Computed values

At the transition-state theory on r²SCAN+rVV10 level, dimethylbis(methylcyclopentadienyl)hafnium adsorbed on a full inhibitor layer of acetic acid (bound by AcOH + OH* → C2H3O2* + H2O; 3.4 per nm²) on a-SiO2 with an OH site density of 4.1 sites/nm² (10 Pa gas pressure, 1.45 nm² cell) (remark: not checked against measurements; one patch of a glass that a learned potential made; the slab has a lower form; with estimated vibrations) shows a log₁₀ of the equilibrium fractional surface coverage of the undissociated molecule at 250 °C, reactions excluded of -6.9.